Q: What does a collision-limit estimate on CCSD(T)//PBE0-D3(BJ) give for the gas-phase reaction Pt(CO)3(CNMe) → Pt(CO)2(CNMe) + CO (CNMe: methyl isocyanide) (remark: not checked against measurements; at the collision or kT/h limit)?
A: The upper limit of log10 k∞ (k∞ in s⁻¹) at 200 °C is 13.0, the upper limit of log10 k∞ (k∞ in s⁻¹) at 300 °C is 13.1 and the upper limit of log10 k∞ (k∞ in s⁻¹) at 400 °C is 13.1.

Q: What does ωB97M-V/C-PCM//B3LYP-D4 with no outer waters and a literature proton hydration energy give for the aqueous half-reaction [Ru(C2H8N2)(H2O)4]³⁺ + e⁻ ⇌ [Ru(C2H8N2)(H2O)4]²⁺ (ligand, in any protonation state: ethylenediamine) (remark: the same calculation in ωB97M-V/SMD missed its lab check)?
A: The standard reduction potential vs. SHE is 1.27 V.

Task: estimate the LAK result for ScCu2 in I4/mmm (r2SCAN structure).
Answer: ballistic conductance per unit area across the (001) plane 0.451 ×10¹⁵ S/m², ballistic conductance per unit area across the (100) plane 0.518 ×10¹⁵ S/m², ballistic conductance per unit area across the (110) plane 0.561 ×10¹⁵ S/m², ballistic conductance per unit area across the (101) plane 0.523 ×10¹⁵ S/m² and ballistic conductance per unit area across the (111) plane 0.554 ×10¹⁵ S/m²

Q: What does r²SCAN+rVV10 give for a single Rh adatom on W(110), with half a layer of O in threefold hollows (2×1) (remark: the adatom is metastable, as it's lower once it enters or rearranges the surface)?
A: The nearest-neighbor W distance at the lowest-energy site is 2.39 Å, the vertical distance above the outermost atom of the clean surface, at the minimum-energy site is 0.68 Å, the QTAIM (Bader) charge at the minimum-energy site is -0.40 e and the Hirshfeld spin moment (absolute value) of the adsorbed atom at its global-minimum adsorption site is 0.00 μB.

Q: What does r2SCAN give for the fcc Cu(001) / Ni-terminated CsCl-type NiAl(001) junction (stacking from bottom to top, 5:4 coincidence cell, strain ≤ 0.7%, close-packed rows rotated by 27° from one crystal to the next) (remark: an idealized interface)?
A: The d_⊥ between lower Cu and upper NiAl is 1.95 Å, the nearest-neighbour Cu–Al distance from the lower Cu to the upper NiAl is 3.08 Å and the nearest-neighbour Cu–Ni distance from the lower Cu to the upper NiAl is 2.30 Å.

Q: What does LAK on r²SCAN geometries give for an O atom (bonded to 1 In and 3 Zn; 2.65 Å from the defect) at interstitial H (charge -1; as H on metal; nearest metals In at 1.9 Å, In at 1.9 Å, Ga at 2.7 Å, Zn at 3.0 Å and Zn at 3.0 Å) in non-crystalline In–Ga–Zn oxide with [In]:[Ga]:[Zn] = 3:1:1 (remark: such values missed their lab check; a learned potential made the glass; usually not the lowest form at this charge; includes a lasting rearrangement of the glass)?
A: The C_Q(¹⁷O) is 2.58 MHz.

Q: What does rev-vdW-DF2 give for the reaction MoCl4* + Zn* → MoCl3* + ZnCl* on Mo(110) precovered with 14.3 Zn per nm² (1.12 nm² cell)?
A: The Mo-Cl bond length in the transition state (breaking bond) is 3.45 Å, the forming Cl-Zn bond distance at the TS is 2.49 Å, the imaginary frequency of the transition state (magnitude, rigid slab) is 57 1/cm, the transition-state net Bader charge of the adsorbate is -1.11 e and the zero-point energy contribution to the forward activation barrier is -0.02 eV.

Task: estimate the r²SCAN with semicore states result for an O atom (bonded to 1 In, 1 Ga and 1 Zn at 1.80 to 2.21 Å) in InGaZnO4 in the amorphous state (quenched structure 3, no defects) (remark: such values missed their lab check; a learned potential made the glass).
Answer: C_Q(¹⁷O) -5.58 MHz